First-principles data

| Formula | Space group | System | Method | Remark | Substitution energy [eV] |
|---|---|---|---|---|---|
| InGa$_{2}$AlSb$_{4}$ | Pmm2, no. 25 | Te$_\text{Sb}$ defect (next to 2 Ga and 2 In), 1 in 16 | optB88-vdW | doubtful: it includes the strain energy of another functional's geometry | -0.01 |
| trigonal RbLi2H3 | P-3m1, trigonal | zinc at the lithium position, site fraction 1/8 | RPBE | doubtful: it includes the strain energy of another functional's geometry | 1.60 |
| InAl2BSb4 | R3m | Si substituting for B, 1 in 4 | r2SCAN meta-GGA | - | -1.21 |
| KPt$_{2}$S$_{3}$ | R$\bar{3}$m, no. 166 | P$_\text{S}$ defect, 1 in 12 | DFT (PBEsol) | - | 0.97 |